ordered PuOI0.25Cl0.75 (#107) by r2SCAN (remark: doubtful: the cell and its end members may not have kept one structure) => formation energy referenced to the P4/nmm phases of PuOCl and PuOI 33.51 meV/atom